Calculated properties

We ran r²SCAN on r²SCAN+rVV10 geometries on an N atom (bonded to 2 C and Si, and to Al of the surface) of intact adsorbed SiH2(NMe2)2 on a-Al2O3 (7.2 OH/nm²) (adsorbate coverage of 0.90 per nm²) (remark: one small patch, and a learned potential made the glass; the surface is metastable, as it has a lower form) and found that its ground-state Bader charge of N is -1.56 e, its Bader charge on core-ionised N, counting the hole's positive charge is -1.36 e and its Bader electrons gained by the adsorbate upon core-hole creation (overestimates the charge transfer) is 0.12.
We ran r2SCAN meta-GGA on an Al-for-Ga substitution next to a N self-interstitial (Al_Ga–N_i) in GaN (gallium nitride) (q = -1) and found that its net Bader charge of one nitrogen atom located 0.9 Å from the centre of the defect is -1.28 e, its net Bader charge of one nitrogen atom located 1.5 Å from the centre of the defect is -1.24 e, its net Bader charge of one nitrogen atom located 2.1 Å from the centre of the defect is -1.78 e, its net Bader charge of one nitrogen atom located 2.3 Å from the centre of the defect is -1.79 e, its net Bader charge of one gallium atom located 2.4 Å from the centre of the defect is 1.66 e and its net Bader charge of one gallium atom located 2.6 Å from the centre of the defect is 1.59 e.
When N on O's site next to Sn on Si's site in α-quartz SiO2 [P3221] (charge -1, atom: N with 1 Si at 1.64 Å and 1 Sn at 1.90 Å, part of the defect) is calculated with r2SCAN meta-GGA, the ground-state Bader charge of N is -1.81 e.
We ran r²SCAN on r²SCAN+rVV10 geometries on an N atom (in H7HfIN3Si; bonded to 2 H and Hf; accepting an H bond from N; one of 2 alike) of the adsorbed product of the step Hf-N-H* + SiH2I2 → Hf-N-SiH2I* + HI (earlier: HfCl4 binds at N-H and loses Cl as HCl, then NH3 replaces the grafted group's Cl with NH2, releasing HCl (three times)) on (0001) surface of β-Si3N4 with NH2 and NH coverages of 6.0 and 6.0 nm⁻² (adsorbate coverage of 0.67 per nm²) (remark: the product may have lower forms) and found that its ground-state Bader charge of N is -1.39 e, its Bader charge on core-ionised N, counting the hole's positive charge is -1.28 e, its Bader electrons gained by the adsorbate upon core-hole creation (overestimates the charge transfer) is 0.21 and its spread of the N 1s initial-state shifts across like atoms (highest minus lowest) is 0.34 eV.